Simulation summary

Q: What does r2SCAN give for an In atom (bonded to 4 O and 1 H; to 5 O without the defect; 1.97 Å from the defect) at an O vacancy holding one H (charge +1; as H on metal; the missing O was bonded to 4 In; nearest metals In at 2.2 Å, In at 2.3 Å, In at 2.5 Å, In at 2.5 Å and Ga at 3.5 Å) in amorphous InGaZnO4 of low density (5.53 g/cm³) (remark: such values missed their lab check, which had only other elements; a learned potential made the glass)?
A: The ¹¹⁵In C_Q is 216 MHz and the EFG asymmetry parameter η is 0.33.